Computed values

We ran r2SCAN+rVV10 on antipolar orthorhombic (Pbca) HfO2 with Mg on 3.12% of the cation sites and compensating vacancies on 1.56% of the O sites (clamped to the polar phase's (111) plane at -1% biaxial strain, in its own lowest orientation, one quasi-random Hf31MgO63 cell) (remark: not checked against measurements) and found that its smallest pseudocubic lattice constant is 4.982 angstrom, its median of the three pseudocubic lattice parameters is 5.040 angstrom and its max(apc, bpc, cpc) is 5.202 angstrom.

We ran r2SCAN meta-GGA on tetragonal (P42/nmc) ZrO2:V,N with V at a cation-site fraction of 12.5% and N at an anion-site fraction of 6.25% (zero stress, one Zr28V4O60N4 special quasirandom structure (SQS)) (remark: not checked against measurements; the tetragonal cell is distorted, and is tetragonal only on average) and found that its smallest pseudocubic lattice constant is 5.065 angstrom, its median of the three pseudocubic lattice parameters is 5.071 angstrom and its max(apc, bpc, cpc) is 5.284 angstrom.

When Sr-substituted m-phase Hf0.5Zr0.5O2 (P21/c) with a Sr cation fraction of 3.12% and a compensating O-vacancy fraction of 1.56% (zero stress, one Zr16Hf15SrO63 special quasirandom structure (SQS)) is calculated with r2SCAN meta-GGA (remark: not checked against measurements), the smallest pseudocubic lattice constant is 5.145 angstrom, the median of the three pseudocubic lattice parameters is 5.218 angstrom and the max(apc, bpc, cpc) is 5.324 angstrom.

We ran r2SCAN+rVV10 on Nd-substituted m-phase Hf0.5Zr0.5O2 (P21/c) with a Nd cation fraction of 18.8% and a compensating O-vacancy fraction of 4.69% (zero stress, one Hf13Zr13Nd6O61 special quasirandom structure (SQS)) (remark: not checked against measurements; a more distorted form of the stress-free monoclinic phase is lower) and found that its smallest pseudocubic lattice constant is 5.225 angstrom, its median of the three pseudocubic lattice parameters is 5.235 angstrom and its max(apc, bpc, cpc) is 5.362 angstrom.

We ran r2SCAN+rVV10 on charge-compensated Gd-doped tetragonal HfO2 (P42/nmc) with Gd on 6.25% of cation sites and vacancies on 1.56% of O sites (+3% biaxial strain relative to the polar phase's (111) plane, lowest-energy orientation for this phase, one Hf30Gd2O63 SQS cell) (remark: not checked against measurements; the tetragonal cell is distorted, and is tetragonal only on average) and found that its smallest pseudocubic lattice constant is 5.120 angstrom, its median of the three pseudocubic lattice parameters is 5.122 angstrom and its max(apc, bpc, cpc) is 5.236 angstrom.

When non-polar orthorhombic HfO2 (space group Pbcn) co-doped with 6.25 cat.% Y and 6.25 cat.% Nb (zero stress, one Hf28Y2Nb2O64 special quasirandom structure (SQS)) is calculated with r2SCAN meta-GGA (remark: not checked against measurements), the smallest pseudocubic lattice constant is 4.922 angstrom, the median of the three pseudocubic lattice parameters is 5.228 angstrom and the max(apc, bpc, cpc) is 5.747 angstrom.

We ran r2SCAN meta-GGA on Y:ZrO2 in the antipolar Pbca phase, 6.25 cation% Y, with compensating V_O on 1.56% of O sites (+3% biaxial strain relative to the polar phase's (001) plane, lowest-energy orientation for this phase, one Zr30Y2O63 SQS cell) (remark: not checked against measurements) and found that its smallest pseudocubic lattice constant is 4.944 angstrom, its median of the three pseudocubic lattice parameters is 5.240 angstrom and its max(apc, bpc, cpc) is 5.454 angstrom.

When Bi-substituted m-phase HfO2 (P21/c) with a Bi cation fraction of 6.25% and a compensating O-vacancy fraction of 1.56% (zero stress, one Hf30Bi2O63 special quasirandom structure (SQS)) is calculated with r2SCAN+rVV10 (remark: not checked against measurements), the smallest pseudocubic lattice constant is 5.103 angstrom, the median of the three pseudocubic lattice parameters is 5.221 angstrom and the max(apc, bpc, cpc) is 5.269 angstrom.

We ran DFT (PBEsol) on charge-compensated Lu-doped tetragonal ZrO2 (P42/nmc) with Lu on 6.25% of cation sites and vacancies on 1.56% of O sites (0% biaxial strain relative to the polar phase's (111) plane, lowest-energy orientation for this phase, one Zr30Lu2O63 SQS cell) (remark: not checked against measurements) and found that its smallest pseudocubic lattice constant is 5.077 angstrom, its median of the three pseudocubic lattice parameters is 5.086 angstrom and its max(apc, bpc, cpc) is 5.178 angstrom.

When germanium-doped Hf0.25Zr0.75O2, monoclinic P21/c polymorph, 3.12% cation-site doping (zero stress, one Zr24Hf7GeO64 special quasirandom structure (SQS)) is calculated with DFT-LDA (remark: not checked against measurements), the smallest pseudocubic lattice constant is 5.070 angstrom, the median of the three pseudocubic lattice parameters is 5.149 angstrom and the max(apc, bpc, cpc) is 5.248 angstrom.

When antipolar orthorhombic (Pbca) Hf0.5Zr0.5O2 with Ge on 9.38% of the cation sites (stress-free, one quasi-random Zr15Hf14Ge3O64 cell) is calculated with DFT (PBEsol) (remark: not checked against measurements), the smallest pseudocubic lattice constant is 4.987 angstrom, the median of the three pseudocubic lattice parameters is 5.050 angstrom and the max(apc, bpc, cpc) is 5.203 angstrom.

We ran r2SCAN meta-GGA on Y/Ta co-doped tetragonal ZrO2 (P42/nmc) with 6.25% Y and 6.25% Ta on the cation sites (-2% biaxial strain relative to the polar phase's (001) plane, lowest-energy orientation for this phase, one Zr28Y2Ta2O64 SQS cell) (remark: not checked against measurements) and found that its smallest pseudocubic lattice constant is 4.978 angstrom, its median of the three pseudocubic lattice parameters is 5.184 angstrom and its max(apc, bpc, cpc) is 5.250 angstrom.